Computed values

MgZnO₂(112̄0) (No. 156), slab thickness = 9.8 Å; HSE; ionization potential (IP) 6.80 eV
demicheleite-(I) (bismuth thioiodide), (010) surface, slab thickness = 6.2 Å; PW91; ionization potential (IP) 5.61 eV; vs expt.: BiSI (Pnma): ionisation energy = 6.1 eV (approximate; BiOI contamination observed on sample surface)
In₃PAs₂(010) (No. 44), slab thickness = 12.8 Å; optB88-vdW; ionization potential (IP) 5.11 eV
hexagonal zinc telluride(112̄0) (No. 186), slab thickness = 6.5 Å; HSE; ionization potential (IP) 6.02 eV; vs expt.: ZnTe (cubic): ionisation energy = 5.76 eV (298 K, photoelectric threshold)
WSTe (No. 164), two-dimensional (2D) nanosheet, 3-layer-thick film; r²SCAN (remark: doubtful); ionization potential (IP) 5.15 eV
Sr₂HfTiO₆(100) (No. 87), slab thickness = 5.7 Å; GGA-PBE; ionization potential (IP) 5.33 eV
ZrSnS4 (P2/m), sheet, 2 layers; LDA; ionization potential (IP) 6.70 eV
alpha-trimagnesium dibismuthide(112̄0), slab thickness = 9.4 Å; PBE+D3(BJ); ionization potential (IP) 4.12 eV
GeSi₅(112̄0) (No. 156), film thickness: 3.9 Å, termination: H; PW91; ionization potential (IP) 5.15 eV
2H-ScCuO2 (P63/mmc), (11-20) surface, 4.8 Å film; r²SCAN; ionization potential (IP) 4.15 eV
CdHgTe2 (P3m1), (11-20) surface, 4.6 Å film; PBE+D3(BJ); ionization potential (IP) 5.27 eV
SrTaNO₂(010) (No. 26), slab thickness = 11.5 Å; GGA-PBEsol; ionization potential (IP) 5.53 eV